Simulation summary

At the LAK level, neutral Nb on the Al site (Nb_Al) in full-Heusler NbFe₂Al (32-atom host supercell) (remark: doubtful: the moment doesn't fit the electron count, so bands are partly filled on this k-mesh) shows a calculated electronic gap between occupied and empty levels of 0.000 eV. According to PBEsol, the (0 1 0) surface of alumotantite (AlTaO₄) (film 5.6 angstroms in thickness) has a valence band maximum below the vacuum level of 7.54 eV. At the r2SCAN level, a neutral Ba-site vacancy (V_Ba) in Ba₂SrTi₃O₉ in Pmm2 (30-atom host supercell) shows a largest atomic spin magnetic moment of 0.252 Bohr magnetons. At the optB86b-vdW level, a two-dimensional (2D) nanosheet of 3R-MoS₂ (2-layer-thick film) shows an orientationally averaged effective hole mass (harmonic average) of 0.986 m₀. At the PBE level, Au at the Mg position (Au_Mg) in C14 Laves phase MgZn₂ (substituted fraction x = 1/12) shows a mean density of states in a window of roughly ±0.4 eV centred on E_F of 0.240 states/eV per atom. According to PBEsol, a neutral vanadium-site vacancy (v_V) in LiMgVO₄ in Cmcm (28-atom host supercell) (remark: doubtful) has a net spin magnetic moment per cell of 5 Bohr magnetons. At the PET-OMAD-S (machine-learned potential) level, SrCa3Si8 in C222 shows an E_form of -0.43 eV/atom. At the HSE06 level, the (112̄0) surface of AlBAs₂ in R3m (film 12.8 angstroms in thickness) shows a valence band maximum below the vacuum level of 5.11 eV. According to r2SCAN, the (101̄0) surface of MnFe₂ in P3̄m1 (film 6.8 angstroms in thickness) has a mean density of states in a window of roughly ±0.2 eV centred on E_F of 0.828 states/eV per atom, a spin polarization around the Fermi energy of -9.58 % and a largest atomic spin magnetic moment of 3.608 Bohr magnetons. According to r2SCAN, a neutral Si-site vacancy (V_Si) (next to 4 N) in BaSi₆N₈O in Imm2 (32-atom host supercell) (remark: doubtful: two programs disagree under PBEsol) has a largest atomic spin magnetic moment of 1.128 Bohr magnetons. At the LDA level, a two-dimensional (2D) nanosheet of ZnH₂O₂ shows a valence band maximum below the vacuum level of 4.22 eV. According to SevenNet-0 (machine-learned potential), a neutral O-site vacancy (V_O) (site 1 of 3) in theta-Al₂O₃ in C2/m (Al-rich case, periodic cell with 30 atoms) has a defect formation enthalpy ΔH_f of 2.33 eV. At the PET-OMat-S (machine-learned potential) level, the (0001) surface of D019 Fe₃Ga (film 6.2 angstroms in thickness) shows a surface energy σ of 1.82 J m-2. At the LDA level, As at the Se position (As_Se) in Sn₃SeTe₂ in P3̄m1 (substituted fraction x = 1/4) shows a ΔE_sub of 0.72 eV. According to PBEsol, CsTlSnCl₆ in F4̄3m has an electron band mass of 0.49 m₀. According to PBE, a neutral O-site vacancy (V_O) in h-BN-type MgO (Mg-rich case, periodic cell with 32 atoms) has a defect formation enthalpy ΔH_f of 0.95 eV.